Relaxed structures from a DFT study of the aqueous equilibrium [Al(C10H13N2O8)(H2O)] ⇌ [Al(C10H12N2O8)]⁻ + H2O + H⁺; ligand, in any protonation state: ethylenediaminetetraacetate

They can include metastable forms and fragments. Learned potentials proposed many of the starting structures.

A dissolved species (1 Al, 10 C, 15 H, 2 N and 9 O atoms, singlet), relaxed in B3LYP-D4 in a continuum of water:
37
pbc="F F F"
Al 0.621 -0.744 -0.656
O -0.656 1.536 -3.11
C -0.967 2.329 -2.233
O -1.414 3.541 -2.511
C -0.853 2.128 -0.738
N -0.932 0.745 -0.21
C -2.213 0.098 -0.593
C -2.083 -1.417 -0.61
O -0.869 -1.863 -0.633
O -3.083 -2.133 -0.636
C -0.839 0.893 1.288
C -0.413 -0.384 1.989
N 0.853 -0.871 1.386
C 2.018 -0.009 1.73
C 2.444 0.877 0.563
O 1.879 0.614 -0.571
O 3.289 1.756 0.728
C 1.138 -2.301 1.639
C 1.909 -2.878 0.45
O 1.789 -2.206 -0.651
O 2.557 -3.919 0.562
H -1.623 2.754 -0.262
H 0.125 2.552 -0.464
H -2.484 0.387 -1.618
H -3.036 0.405 0.069
H -1.808 1.234 1.683
H -0.109 1.685 1.494
H -1.167 -1.175 1.893
H -0.282 -0.178 3.062
H 1.802 0.614 2.609
H 2.883 -0.638 1.983
H 1.691 -2.454 2.576
H 0.19 -2.853 1.706
O 0.631 -0.62 -2.543
H -1.398 3.695 -3.476
H 0.137 0.189 -2.875
H 0.273 -1.388 -3.019

A dissolved species (1 Al, 10 C, 13 H, 2 N and 8 O atoms, singlet), relaxed in B3LYP-D4 in a continuum of water:
34
pbc="F F F"
Al -0.186 -0.812 0.809
O 1.777 -0.959 0.548
C 2.201 -1.037 -0.611
O 3.455 -1.206 -0.9
C 1.255 -0.95 -1.769
N -0.11 -0.64 -1.283
C -1.071 -1.691 -1.692
C -0.951 -2.882 -0.728
O -0.434 -2.602 0.434
O -1.346 -3.997 -1.055
C -0.493 0.769 -1.587
C 0.207 1.692 -0.589
N -0.138 1.259 0.794
C 0.857 1.572 1.845
C 0.764 0.514 2.954
O 0.216 -0.613 2.599
O 1.208 0.739 4.076
C -1.501 1.718 1.187
C -2.525 0.595 1.113
O -2.03 -0.585 0.925
O -3.725 0.832 1.247
H 1.283 -1.918 -2.291
H 1.618 -0.195 -2.483
H -2.094 -1.3 -1.604
H -0.914 -2.019 -2.729
H -0.216 1.038 -2.617
H -1.584 0.852 -1.502
H 1.298 1.641 -0.706
H -0.094 2.735 -0.761
H 1.869 1.512 1.42
H 0.72 2.579 2.263
H -1.827 2.557 0.556
H -1.491 2.077 2.226
H 4.003 -1.271 -0.091

A dissolved species (1 Al, 10 C, 15 H, 2 N and 9 O atoms, singlet), relaxed in B3LYP-D4 in a continuum of water:
37
pbc="F F F"
Al -0.845 -0.436 -0.665
O 1.987 -0.577 -2.866
C 2.564 0.25 -2.175
O 3.679 0.841 -2.571
C 2.13 0.772 -0.824
N 1.223 -0.079 -0.018
C 1.813 -1.422 0.226
C 0.731 -2.473 0.41
O -0.45 -2.116 0.027
O 1.006 -3.585 0.861
C 1.038 0.654 1.286
C -0.184 0.185 2.054
N -1.378 0.31 1.181
C -1.773 1.73 0.965
C -1.366 2.236 -0.414
O -0.94 1.33 -1.233
O -1.474 3.429 -0.697
C -2.532 -0.519 1.592
C -3.33 -0.914 0.347
O -2.668 -0.845 -0.765
O -4.499 -1.291 0.438
H 3.043 0.998 -0.251
H 1.627 1.731 -1.023
H 2.489 -1.413 1.093
H 2.397 -1.741 -0.648
H 1.942 0.536 1.902
H 0.943 1.722 1.053
H -0.296 0.794 2.964
H -0.091 -0.863 2.367
H -1.347 2.381 1.741
H -2.867 1.825 1.028
H -3.174 -0.005 2.321
H -2.166 -1.448 2.051
O -0.525 -1.025 -2.439
H 0.437 -0.935 -2.705
H -1.05 -0.593 -3.133
H 3.908 0.556 -3.477

A dissolved species with 12 outer waters (1 Al, 10 C, 39 H, 2 N and 21 O atoms, singlet), relaxed in B3LYP-D4 in a continuum of water:
73
pbc="F F F"
Al 0.084 0.366 0.71
O -1.945 2.03 -1.703
C -2.108 2.961 -0.917
O -2.562 4.128 -1.291
C -1.775 2.957 0.561
N -1.564 1.662 1.256
C -2.775 0.807 1.176
C -2.428 -0.66 1.345
O -1.179 -0.951 1.191
O -3.314 -1.487 1.575
C -1.268 2.03 2.689
C -0.531 0.94 3.446
N 0.681 0.554 2.679
C 1.734 1.608 2.71
C 1.831 2.368 1.393
O 1.141 1.867 0.415
O 2.541 3.366 1.295
C 1.226 -0.771 3.045
C 1.849 -1.415 1.812
O 1.452 -0.936 0.683
O 2.644 -2.357 1.921
H -2.567 3.525 1.073
H -0.852 3.548 0.649
H -3.221 0.894 0.175
H -3.535 1.11 1.911
H -2.208 2.28 3.203
H -0.658 2.941 2.673
H -1.151 0.047 3.584
H -0.26 1.315 4.444
H 1.559 2.317 3.531
H 2.717 1.147 2.884
H 1.955 -0.713 3.865
H 0.407 -1.43 3.366
O -0.26 0.2 -1.092
H -2.583 4.208 -2.322
H -0.951 0.83 -1.442
H -0.364 -0.701 -1.527
O 1.871 0.346 -3.709
H 0.953 0.141 -3.994
H 2.106 -0.383 -3.095
O -0.283 -2.13 -2.28
H 0.705 -2.116 -2.257
H -0.544 -2.739 -1.545
O -0.803 -0.339 -4.383
H -0.816 -1.045 -3.703
H -1.38 0.354 -4.027
O 1.75 -4.609 0.473
H 0.835 -4.278 0.31
H 2.163 -3.882 0.984
O -0.737 -3.481 0.046
H -1.586 -3.918 0.29
H -0.782 -2.626 0.526
O 1.673 2.674 -2.25
H 1.445 2.433 -1.328
H 1.738 1.817 -2.739
O 3.179 -3.554 4.378
H 2.495 -4.232 4.476
H 2.971 -3.118 3.521
O 2.401 -1.704 -1.869
H 2.196 -1.484 -0.936
H 2.806 -2.605 -1.859
O -3.205 -4.2 1.039
H -3.283 -3.242 1.261
H -3.913 -4.368 0.399
O 3.301 -4.296 -1.741
H 2.958 -4.821 -2.48
H 2.708 -4.509 -0.973
O -2.391 4.45 -3.817
H -1.397 4.409 -3.883
H -2.719 3.698 -4.335
O 0.287 4.473 -3.733
H 0.784 4.5 -4.564
H 0.754 3.799 -3.171
